Computed values

Formula	Symmetry	System	Method	Remark	Result
Ti5Ru2O2	I4/mmm	-	r2SCAN	-	formation energy from the elements -1.62 eV per atom
Sc3Pd4Ge	Im-3m	-	r2SCAN	-	net spin moment 0.00 Bohr magnetons per atom
NaLiMgSnSe4	P21	(101) surface	r2SCAN+rVV10	-	specific surface energy 0.37 J m-2
AgGaSi3H2Cl3	P-1	-	r2SCAN	-	computed band gap E_g 2.41 eV
Hf12Be4PbSi8Te4	C2/m	-	r2SCAN+rVV10	-	modulus of rigidity (G) 43 GPa; elastic modulus 111 GPa
MnTcSi14N32	P-1	-	r2SCAN	-	maximum local magnetic moment 2.60 μB; magnetization 0.00 T; magnetic energy difference ΔE = E_other − E_FM (lowest-energy other order) -17 meV per magnetic atom
Cs3Sc2H9	R-3c	-	HSE06	-	computed direct band gap 4.08 eV; computed E_g^SOC 3.86 eV
NaHfTi2N4	R-3m	(01-18) surface	r2SCAN	-	electron work function 2.73 eV
Tl3AsS3	R3m	-	r2SCAN+rVV10	-	net spin moment 0.00 Bohr magnetons per atom
La2IrO6	P21/c	-	r2SCAN	-	modulus of rigidity (G) 38 GPa; elastic modulus 99 GPa
Sr2AgReO6	P2_1/c	-	r2SCAN	-	net spin moment 0.00 Bohr magnetons per atom
YMg4Cu	Cmmm	(110)-oriented surface	RPBE	-	ΔE_H (RPBE) -0.17 eV
Fe6Ni7Al14	R-3	neutral Fe-site vacancy (VFe), Fe-rich limit	r2SCAN	-	energy of formation 0.00 eV
Ba2OTe	P4/nmm	-	r2SCAN	-	formation energy from the elements -2.49 eV per atom
TiNb2Co2NiSi3	P2_1/c	(101)-oriented surface, ISPIN = 1	r2SCAN	-	specific surface energy 2.84 J m-2
In8Al8Se7S9	P-1	-	derived from HSE06, and from the study of doping limits (r2SCAN+rVV10, against HSE06's band edges)	-	energy difference between the n-type and p-type doping limits 0.82 eV
Nb2TeSe3I4	Pc	-	r2SCAN+rVV10	-	crystal density 4.96 g/cm3; E_hull (compound itself excluded from the hull) 77 meV/atom; cohesive energy (E_coh) 3.56 eV per atom
SrHf2O5	Amm2	-	HSE06	-	computed band gap E_g 5.30 eV
LaGe30MoTe32	R3m	-	r2SCAN+rVV10	-	maximum local magnetic moment 2.83 μB; magnetization 0.03 T; Fermi-level spin polarization magnitude 29 %; magnetic energy difference ΔE = E_other − E_FM (lowest-energy other order) 39 meV per magnetic atom
Mg8PdCd7Si16P32	P-4	-	r2SCANh	-	computed E_g^SOC 1.06 eV; crystal density 3.16 g/cm3; E_hull (compound itself excluded from the hull) 18 meV/atom
HgZn3O4	Pmn2_1	interstitial H (H_i)	a hydrogen-like model (on r2SCAN's band mass)	a hydrogen-like estimate	donor ionization energy ΔE_D from the conduction band edge 0.01 eV; min(E_T − E_V, E_C − E_T) for the deepest defect level 0.01 eV
Na2Ag2GaAl3O8	P1	-	HSE06	-	average volume per atom 12.8 A^3/atom
Mn2CrAl	Fm-3m	-	r2SCAN	-	bulk elastic modulus 90 GPa
SrCaAgIO6	Pc	-	HSE06	-	formation energy from the elements -1.49 eV per atom